LaPdSn (space group Pnma) was studied in DFT-r2SCAN, where its ρ equals 8.19 g cm⁻³, its ΔE vs. competing phases equals 14 meV atom⁻¹, its cohesive energy E<sub>c</sub> equals 4.72 eV per atom and its electronic density of states at the Fermi level N(E<sub>F</sub>) equals 0.79 per eV per atom.
Within DFT-r2SCAN, the Ca-Cu-Ga compound CaCuGa<sub>4</sub> (space group No. 63) is found to have a ρ of 5.97 g cm⁻³, a ΔE vs. competing phases of 46 meV atom⁻¹, a cohesive energy E<sub>c</sub> of 3.22 eV per atom and an electronic density of states at the Fermi level N(E<sub>F</sub>) of 0.24 per eV per atom.